{"formula": "Si–Si bond cleavage in the silicon cluster model SiH(SiH3)F-SiH3 by OH⁻ in the presence of N(CH3)4⁺ in aqueous solution", "case": "with 3 extra water molecules treated explicitly, 1 mol L⁻¹ preassembled etchant, via an associative pathway", "xc": "PBE0-D3(BJ)/SMD//B3LYP-D4", "remark": "this method missed its lab check; the change with temperature is unreliable", "per-bond log10 TST rate (rate in s⁻¹) for 1 M preassociated etchant at T = 80 °C": 7.0}
{"formula": "wet-etch step in which HCl in water breaks the Hf-O bond of the HfO2 cluster model Hf(OH)F2-OHf(OH)3", "case": "with 3 extra waters treated explicitly, 1 mol L⁻¹ preassembled etchant, metal first coordinates the incoming group", "xc": "LC-ωPBE-D3(BJ)/SMD//B3LYP-D4", "remark": "this method missed its lab check; the change with temperature is unreliable; the metal has fewer neighbors than in many solids, so may react far more easily than its film; the metal may hold too few waters; ωB97M-V's barriers on metals are below measured ones; forms with a further bridge, which can be much lower, were left out", "per-bond log10 TST rate (rate in s⁻¹) for 1 M preassociated etchant at T = 80 °C": 2.7}
{"formula": "the aqueous oxidation of the Ge-Si bond of GeH2F-SiH3 (a cluster model of SiGe) by H2O2", "case": "3 further explicit waters, etchant at 1 mol/L, multistep oxidation", "xc": "DLPNO-CCSD(T)/CBS//B3LYP-D4 plus ωB97M-V/SMD solvation", "remark": "this method missed its lab check; the change with temperature is unreliable; ωB97M-V's barriers for Ge and SiGe are far above those from measured etch rates", "log₁₀(k_TST/s⁻¹) per bond (80 °C, [etchant] = 1 M)": -5.7}
{"formula": "HCl-mediated aqueous cleavage of the Hf-O bond, doped/mixed HfO2 cluster model Hf(OH)3-OY(OH)2(H2O)", "case": "with 3 extra waters treated explicitly, 1 mol L⁻¹ preassembled etchant, metal first coordinates the incoming group", "xc": "PBE0-D3(BJ)/SMD//B3LYP-D4", "remark": "this method missed its lab check; the change with temperature is unreliable; the metal has fewer neighbors than in many solids, so may react far more easily than its film; the metal may hold too few waters; ωB97M-V's barriers on metals are below measured ones; forms with a further bridge, which can be much lower, were left out", "per-bond log10 TST rate (rate in s⁻¹) for 1 M preassociated etchant at T = 80 °C": 4.6}
{"formula": "wet-chemical oxidation of silicon by an aqueous NH3/H2O2 mixture as modeled at the Si-Si bond of the SiH2(OH)-SiH3 cluster", "case": "3 extra explicit H2O, preassociated etchant at 1 mol/L, multistep oxidation", "xc": "r2SCAN-D4/SMD//B3LYP-D4", "remark": "this method missed its lab check; the change with temperature is unreliable", "per-bond log10 TST rate (rate in s⁻¹) for 1 M preassociated etchant at T = 80 °C": 7.2}
{"formula": "hydrolysis of the Ti–O bond in the TiO2 cluster model Ti(OH)3-OTi(OH)3 by H2O in aqueous solution", "case": "neat H₂O, hydrolytic route, 4 added explicit H₂O", "xc": "ωB97M-V/C-PCM//B3LYP-D4", "remark": "this method missed its lab check; the change with temperature is unreliable; the metal has fewer neighbors than in many solids, so may react far more easily than its film; the metal may hold too few waters; ωB97M-V's barriers on metals are below measured ones; forms with a further bridge, which can be much lower, were left out", "log10 of the Eyring rate constant per bond (s⁻¹) in pure water at 80 °C": 5.0, "log10 of the Eyring rate constant per bond (s⁻¹) in pure water at 160 °C": 4.2}
{"formula": "aqueous hydrolysis of the Si–O bond in the Zr silicate model cluster Si(OH)3-OZr(OH)3 with the assistance of H3PO4", "case": "associative pathway, 3 additional explicit waters, etchant concentration 1 mol/L", "xc": "ωB97M-V/SMD//B3LYP-D4", "remark": "this method missed its lab check; the metal has fewer neighbors than in many solids, so may react far more easily than its film; the metal may hold too few waters; forms with a further bridge, which can be much lower, were left out", "log₁₀(k_TST/s⁻¹) per bond (25 °C, [etchant] = 1 M)": -1.2}
{"formula": "aqueous-phase Si-N cleavage by HF + HCl in Si(NH2)(OH)2-NH2 (SiN cluster model)", "case": "with 3 extra water molecules treated explicitly, 1 mol L⁻¹ preassembled etchant, via an associative pathway", "xc": "ωB97M-V/C-PCM//B3LYP-D4", "remark": "this method missed its lab check; the change with temperature is unreliable; ωB97M-V's Si-N barriers are far below those from measured etch rates", "per-bond log10 TST rate (rate in s⁻¹) for 1 M preassociated etchant at T = 80 °C": 6.9}
{"formula": "SiH2-Si + NH2O⁻ reaction in water (Si–Si cleavage, (100)-like edge of the H-capped Si10 cage)", "case": "associative pathway, 3 additional explicit waters, etchant concentration 1 mol/L", "xc": "LC-ωPBE-D3(BJ)/SMD//B3LYP-D4", "remark": "this method missed its lab check; the change with temperature is unreliable", "log₁₀(k_TST/s⁻¹) per bond (80 °C, [etchant] = 1 M)": 0.9}
{"formula": "NH3-facilitated water attack on cluster-modeled SiGe (Si(GeH3)2(OH)-GeH3) with Si-Ge bond rupture in an aqueous medium", "case": "3 extra explicit H2O, [etchant] = 1 M, direct route, no adduct", "xc": "ωB97M-V/C-PCM//B3LYP-D4", "remark": "this method missed its lab check; the change with temperature is unreliable; ωB97M-V's barriers for Ge and SiGe are far above those from measured etch rates", "log₁₀(k_TST/s⁻¹) per bond (80 °C, [etchant] = 1 M)": 3.3}
{"formula": "oxidation of the Si–H bond in SiH3-H by ClO⁻ in water", "case": "stepwise oxidative pathway, 1 M etchant, 3 added explicit waters", "xc": "r2SCAN-D4/SMD//B3LYP-D4", "remark": "this method missed its lab check; the change with temperature is unreliable; only the oxidant's O transfer was searched, and its Cl transfer may be much faster", "log₁₀(k_TST/s⁻¹) per bond (80 °C, [etchant] = 1 M)": 3.0}
{"formula": "aqueous cleavage of the Ge-O bond of GeH2(GeH3)-OH (a cluster model of germanium) by acid hydrolysis with H3O⁺", "case": "associative pathway, 3 additional explicit waters, etchant concentration 1 mol/L", "xc": "PBE0-D3(BJ)/SMD//B3LYP-D4", "remark": "this method missed its lab check; the change with temperature is unreliable; rough, as its top isn't a saddle", "log₁₀(k_TST/s⁻¹) per bond (80 °C, [etchant] = 1 M)": 7.3, "log₁₀(k_TST/s⁻¹) per bond (160 °C, [etchant] = 1 M)": 6.8}
{"formula": "acidic In–Sb hydrolysis (cluster: InCl2(H2O)-SbH2, model for: InSb, etchant: aq. H3O⁺)", "case": "hydrolysis in 1 M etchant with 3 extra explicit solvent waters", "xc": "LC-ωPBE-D3(BJ)/SMD//B3LYP-D4", "remark": "this method missed its lab check; the change with temperature is unreliable; the metal has fewer neighbors than in many solids, so may react far more easily than its film; the metal may hold too few waters; ωB97M-V's barriers on metals are below measured ones", "log₁₀(k_TST/s⁻¹) per bond (80 °C, [etchant] = 1 M)": -1.7, "log₁₀(k_TST/s⁻¹) per bond (160 °C, [etchant] = 1 M)": -0.8}
{"formula": "aqueous cleavage of the Ga-O bond of Ga(OH)2(H2O)-OSn(OH)3 (a cluster model of an oxide of In, Ga, Zn or Sn, such as IGZO or ITO) by H2O2 (keeping its O-O bond)", "case": "1 M etchant, 3 more waters treated explicitly, bond from the metal to the incoming group forms first", "xc": "ωB97M-V/C-PCM//B3LYP-D4", "remark": "this method missed its lab check; the change with temperature is unreliable; the metal has fewer neighbors than in many solids, so may react far more easily than its film; the metal may hold too few waters; ωB97M-V's barriers on metals are below measured ones; forms with a further bridge, which can be much lower, were left out", "log₁₀(k_TST/s⁻¹) per bond (80 °C, [etchant] = 1 M)": 4.9}
{"formula": "Si(OSiH3)(SiH3)2-H + ClO⁻ reaction in water oxidizing the Si-H bond (cluster model of silicon's native oxide)", "case": "stepwise oxidative pathway, 1 M etchant, 3 added explicit waters", "xc": "PBE0-D3(BJ)/SMD//B3LYP-D4", "remark": "this method missed its lab check; the change with temperature is unreliable; only the oxidant's O transfer was searched, and its Cl transfer may be much faster", "log₁₀(k_TST/s⁻¹) per bond (80 °C, [etchant] = 1 M)": 2.9}
{"formula": "wet-etch step in which H3PO4 in water breaks the Si-O bond of the SiO2 cluster model Si(OH)2F-OSi(OH)3", "case": "microsolvated with 1 extra H2O, 1 mol·L⁻¹ etchant, associative (via adduct)", "xc": "LC-ωPBE-D3(BJ)/SMD//B3LYP-D4", "remark": "this method missed its lab check; the change with temperature is unreliable", "log₁₀(k_TST/s⁻¹) per bond (80 °C, [etchant] = 1 M)": 3.2, "log₁₀(k_TST/s⁻¹) per bond (160 °C, [etchant] = 1 M)": 3.0}
{"formula": "aqueous H2O2–F⁻ oxidation of the Si–Si bond of SiH(SiH3)(OH)–SiH3 as a molecular model of silicon", "case": "3 extra explicit H2O, preassociated etchant at 1 mol/L, multistep oxidation", "xc": "PBE0-D3(BJ)/SMD//B3LYP-D4", "remark": "this method missed its lab check; the change with temperature is unreliable", "per-bond log10 TST rate (rate in s⁻¹) for 1 M preassociated etchant at T = 80 °C": 2.3}
{"formula": "aqueous cleavage of the In-O bond of In(OH)2(H2O)-OSn(OH)3 (a cluster model of an oxide of In, Ga, Zn or Sn, such as IGZO or ITO) by water", "case": "neat H₂O, hydrolytic route, 3 added explicit H₂O", "xc": "r2SCAN-D4/SMD//B3LYP-D4", "remark": "this method missed its lab check; the change with temperature is unreliable; the metal has fewer neighbors than in many solids, so may react far more easily than its film; the metal may hold too few waters; ωB97M-V's barriers on metals are below measured ones; forms with a further bridge, which can be much lower, were left out", "log10 of the Eyring rate constant per bond (s⁻¹) in pure water at 80 °C": 5.9, "log10 of the Eyring rate constant per bond (s⁻¹) in pure water at 160 °C": 7.0}
{"formula": "wet-etch step in which HF in water breaks the Si-O bond of the SiO2 cluster model Si(OH)2F-OSi(OH)3", "case": "associative pathway, 6 additional explicit waters, etchant concentration 1 mol/L", "xc": "PBE0-D3(BJ)/SMD//B3LYP-D4", "remark": "this method missed its lab check; the change with temperature is unreliable", "log₁₀(k_TST/s⁻¹) per bond (80 °C, [etchant] = 1 M)": 5.9}
{"formula": "cleavage of the lateral-edge Si-O bond of SiF-O at a corner of the Si6O9 prism cluster for SiO2, other corners H-terminated, by HF in aqueous solution", "case": "associative pathway, 3 additional explicit waters, etchant concentration 1 mol/L", "xc": "ωB97M-V/C-PCM//B3LYP-D4", "remark": "this method missed its lab check; the change with temperature is unreliable", "log₁₀(k_TST/s⁻¹) per bond (80 °C, [etchant] = 1 M)": 1.6}
{"formula": "Si-Si scission by HF2⁻(aq) (Si model cluster: Si(SiH3)F2-SiH3)", "case": "associative pathway, 4 additional explicit waters, etchant concentration 1 mol/L", "xc": "ωB97M-V/C-PCM//B3LYP-D4", "remark": "this method missed its lab check; the change with temperature is unreliable", "log₁₀(k_TST/s⁻¹) per bond (80 °C, [etchant] = 1 M)": 2.6}
{"formula": "the aqueous oxidation of the Si-H bond of SiH2(SiH3)-H (a cluster model of silicon) by H2O2 with F⁻", "case": "3 further explicit waters, etchant at 1 mol/L, its parts already together, multistep oxidation", "xc": "PBE0-D3(BJ)/SMD//B3LYP-D4", "remark": "this method missed its lab check; the change with temperature is unreliable", "per-bond log10 TST rate (rate in s⁻¹) for 1 M preassociated etchant at T = 80 °C": -4.5}
{"formula": "Si-H bond cleavage of cluster SiH(GeH3)2-H (SiGe model) by HF2⁻(aq) with NH4⁺(aq)", "case": "with 3 extra water molecules treated explicitly, 1 mol L⁻¹ preassembled etchant, via an associative pathway", "xc": "PBE0-D3(BJ)/SMD//B3LYP-D4", "remark": "this method missed its lab check; the change with temperature is unreliable", "per-bond log10 TST rate (rate in s⁻¹) for 1 M preassociated etchant at T = 80 °C": -0.5}
{"formula": "wet-etch step in which HCl in water breaks the Mo-O bond of the MoO3 cluster model MoO2(OH)-OMoO2OH", "case": "with 3 extra waters treated explicitly, 1 mol L⁻¹ preassembled etchant, metal first coordinates the incoming group", "xc": "LC-ωPBE-D3(BJ)/SMD//B3LYP-D4", "remark": "this method missed its lab check; the change with temperature is unreliable; the metal has fewer neighbors than in many solids, so may react far more easily than its film; the metal may hold too few waters; ωB97M-V's barriers on metals are below measured ones; forms with a further bridge, which can be much lower, were left out", "per-bond log10 TST rate (rate in s⁻¹) for 1 M preassociated etchant at T = 80 °C": 6.3}